Formula & Space group & System & Functional & Total magnetic moment per cell [μ_B] & Largest single-site spin moment (m_max) [μ_B] \\
\hline
VAlO₄ & F-43m, cubic & aluminum-site cadmium, 1 in every 8 substituted & BEEF-vdW & 1.001 & 0.080 \\